Calculated properties

- Gd₃Sc₅O₁₂ (space group Ia3̄d): HSE06 hybrid DFT computed minimum vertical gap between the valence and conduction bands 5.57 eV